{"formula": "Y8AgIn7O24", "sg": "P-1", "xc": "r2SCANh", "theoretical band gap with spin-orbit coupling [eV]": 1.52, "density [g/cm³]": 6.46, "energy above competing phases [meV/atom]": 66}
{"formula": "chalcopyrite InLiS2", "xc": "r2SCAN+rVV10", "bulk modulus [GPa]": 43}
{"formula": "monoclinic Sm2O5C", "sg": "No. 15", "xc": "DFT-r2SCAN", "remark": "without LO-TO splitting", "highest zone-center phonon [cm-1]": 1592}
{"formula": "PdAuBi3", "sg": "P21/m", "xc": "r2SCAN+rVV10", "density [g/cm³]": 12.03, "energy above competing phases [meV/atom]": 48, "cohesive energy [eV/atom]": 3.27, "states at Fermi level [per eV per atom]": 0.39}
{"formula": "orthorhombic GeSiSb2As2", "sg": "No. 55", "xc": "DFT-r2SCAN", "bulk modulus [GPa]": 18}
{"formula": "rhombohedral Al2GdLaO6", "sg": "No. 155", "xc": "DFT-HSE06", "theoretical band gap [eV]": 5.87}
{"formula": "orthorhombic AlGa2Se2S2", "sg": "No. 58", "xc": "r2SCAN+rVV10", "magnetic moment [μB/atom]": 0.00}
{"formula": "monoclinic CuLi5S3", "sg": "No. 15", "case": "Cu-site Ni (NiCu)", "xc": "the study of a defect (r2SCAN, along one configuration coordinate)", "room-temperature width of the acceptor's emission band [eV]": 0.39, "defect's Huang-Rhys factor": 8.4}
{"formula": "tetragonal Pd3Lu4", "sg": "No. 139", "xc": "DFT-r2SCAN", "volume [Å³/atom]": 21.5}
{"formula": "monoclinic Os15NiAs32", "sg": "No. 12", "xc": "DFT-r2SCAN", "magnetic moment [μB/atom]": 0.00}
{"formula": "trigonal NaB3As", "sg": "No. 164", "xc": "r2SCAN+rVV10", "volume [Å³/atom]": 13.8}
{"formula": "tetragonal Pd2Lu", "sg": "No. 139", "xc": "DFT-r2SCAN", "magnetic moment [μB/atom]": 0.00}
{"formula": "orthorhombic Ni6NbZr", "sg": "No. 25", "xc": "DFT-r2SCAN", "bulk modulus [GPa]": 208}
{"formula": "AgPbRu2O7", "sg": "Imma", "case": "neutral O vacancy, O-rich", "xc": "DFT-r2SCAN", "formation energy [eV]": 0.64}
{"formula": "tetragonal HfThO4", "sg": "No. 88", "xc": "r2SCAN+rVV10", "volume [Å³/atom]": 13.3}
{"formula": "tetragonal Ti31RhSc8N40", "sg": "No. 83", "xc": "DFT-r2SCAN", "volume [Å³/atom]": 9.8}
{"formula": "rhombohedral In4CdAs4S", "sg": "No. 160", "xc": "r2SCAN+rVV10", "formation energy [eV/atom]": -0.43}
{"formula": "monoclinic TaTiSi2", "sg": "No. 11", "xc": "DFT-PBEsol", "volume [Å³/atom]": 14.7}
{"formula": "tetragonal Ga6La", "sg": "No. 139", "xc": "DFT-r2SCAN", "formation energy [eV/atom]": -0.31}
{"formula": "orthorhombic GaHg2LiS4", "sg": "No. 31", "xc": "DFT-r2SCAN", "formation energy [eV/atom]": -0.70}
{"formula": "hexagonal Zr2NS", "sg": "No. 194", "xc": "DFT-r2SCAN", "magnetic moment [μB/atom]": 0.00}
{"formula": "A15 Mo3Si", "sg": "No. 223", "case": "slab: large", "xc": "DFT-r2SCAN", "remark": "+0.98 eV on another face", "adsorption energy of C by r2SCAN [eV]": 1.70}
{"formula": "monoclinic WAuSbO6", "sg": "No. 15", "xc": "r2SCAN+U", "formation energy [eV/atom]": -1.51}
{"formula": "orthorhombic BaB8C2N6", "sg": "No. 58", "xc": "DFT-r2SCAN", "magnetic moment [μB/atom]": 0.00}